Q: What does DFT-r2SCAN give for a complex of a Ti atom occupying a Zr lattice site and interstitial O (Ti$_\text{Zr}$–O$_\text{i}$) in monoclinic ZrO$_{2}$ (charge 0) (remark: such values missed their lab check)?
A: The initial-state O 1s binding-energy shift from the perfect crystal (one atom 2.9 Å from the defect's centre) is -0.23 eV, the initial-state O 1s binding-energy shift from the perfect crystal (one atom 3.1 Å from the defect's centre) is 0.23 eV, the initial-state O 1s binding-energy shift from the perfect crystal (one atom 3.2 Å from the defect's centre) is -0.07 eV, the initial-state O 1s binding-energy shift from the perfect crystal (one atom 3.4 Å from the defect's centre) is 0.18 eV, the initial-state O 1s binding-energy shift from the perfect crystal (one atom 3.5 Å from the defect's centre) is -0.04 eV and the initial-state O 1s binding-energy shift from the perfect crystal (one atom 3.8 Å from the defect's centre) is 0.00 eV.